Simulation summary

Calculations on F4Ti in Pnma with r2SCAN+rVV10 yield an elastic stiffness constant C11 of 28.7 GPa, an elastic stiffness constant C12 of 9.4 GPa, an elastic stiffness constant C13 of 14.4 GPa, an elastic stiffness constant C22 of 261 GPa, an elastic stiffness constant C23 of 6.8 GPa and an elastic stiffness constant C33 of 33.5 GPa. With r2SCAN+rVV10, we obtain for Cu2HgSSiTe3 in Cm a V_zz(Cu) of -2.04 ×10²¹ V/m², an EFG asymmetry parameter η at the Cu site of 0.36, a magnitude of C_Q(Cu) of 10.9 MHz, a highest nuclear quadrupole resonance frequency of copper of 5.55 MHz, a V_zz(Si) of -0.60 ×10²¹ V/m² and an EFG asymmetry parameter η at the Si site of 0.33. With r2SCAN+U, we obtain for BaNiO5Yb2 in Immm a magnitude of C_Q(Ni) of 50.5 MHz and a highest nuclear quadrupole resonance frequency of nickel of 25.2 MHz. With r2SCAN, we obtain for Ba2GaPt3 in Pmm2 a Ba 5p PDOS per atom integrated over occupied states of 6.0, a barium 5p band centre (filled states only, Fermi level at zero) of -13.39 eV, a Pt 5d PDOS per atom integrated over occupied states of 9.3, a platinum 5d band centre (filled states only, Fermi level at zero) of -2.82 eV, a Ga 4s PDOS per atom integrated over occupied states of 1.5 and a gallium 4s band centre (filled states only, Fermi level at zero) of -6.42 eV. With r2SCAN, we obtain for Be2Hf2Tl in Cmmm a Hf 5d PDOS per atom integrated over occupied states of 2.9, a hafnium 5d band centre (filled states only, Fermi level at zero) of -1.81 eV, a Tl 6s PDOS per atom integrated over occupied states of 1.1, a thallium 6s band centre (filled states only, Fermi level at zero) of -7.36 eV, a Tl 6p PDOS per atom integrated over occupied states of 2.2 and a thallium 6p band centre (filled states only, Fermi level at zero) of -2.63 eV. Calculations on CuSnTe3Y in Pnma with r2SCAN+SOC yield a SOC-induced valence-band spin splitting of 0.00 meV, a k-linear spin-splitting coefficient of the valence band of 0.00 eV Å, a conduction-electron spin splitting of 0.00 meV and a conduction-band spin-splitting coefficient α of 0.00 eV Å. With r2SCAN+rVV10, we obtain for Ca8Sb5Te in I-4 an enthalpy of formation of -1.3 eV/atom. Calculations on Ca4Pt in Cmce with r2SCAN+rVV10 yield an elastic stiffness constant C11 of 46.5 GPa, an elastic stiffness constant C12 of 12.3 GPa, an elastic stiffness constant C13 of 16.8 GPa, an elastic stiffness constant C22 of 38.2 GPa, an elastic stiffness constant C23 of 10.7 GPa and an elastic stiffness constant C33 of 43.4 GPa. With r2SCAN, we obtain for AgLaO2 in P63/mmc a VB1–VB2 splitting of 0.00 eV. With r2SCAN, we obtain for AuGe4Ir3Sr2 in P-4m2 a N_4d(E_F) of Sr in states/(eV·Sr atom) of 0.49, a N_5d(E_F) of Ir in states/(eV·Ir atom) of 0.73, a N_5d(E_F) of Au in states/(eV·Au atom) of 0.17, a N_4s(E_F) of Ge in states/(eV·Ge atom) of 0.051 and a N_4p(E_F) of Ge in states/(eV·Ge atom) of 0.46. With r2SCAN, we obtain for MnRu5V2 in I4/mmm an interband imaginary permittivity ε″ at 0.5 eV of 135, an interband imaginary permittivity ε″ at 0.75 eV of 78, an interband imaginary permittivity ε″ at 1 eV of 55, an interband imaginary permittivity ε″ at 1.25 eV of 51, an interband imaginary permittivity ε″ at 1.5 eV of 46 and an interband imaginary permittivity ε″ at 2 eV of 39. Calculations on AgGe2In3Y3 in P-62m with r2SCAN yield an elastic stiffness constant C11 of 111 GPa, an elastic stiffness constant C12 of 60.3 GPa, an elastic stiffness constant C13 of 53.2 GPa, an elastic stiffness constant C33 of 132 GPa and an elastic stiffness constant C44 of 45.2 GPa. With r2SCAN, we obtain for MgNi3Zn4 in P4/mmm a calculated band-gap energy of 0.0 eV. With r2SCAN, we obtain for Al4NiY in Pmma a Ni–Al nearest-neighbor distance of 2.30 Å and an Y–Ni nearest-neighbor distance of 2.95 Å. With r2SCAN, we obtain for MgGeN2 in Cm a bulk elastic modulus of 159 GPa. With r2SCAN, we obtain for Ba4Pt3Zn in Pmm2 an average net Bader charge per Ba atom of 1.18 e, an average net Bader charge per Pt atom of -1.41 e and an average net Bader charge per Zn atom of -0.50 e.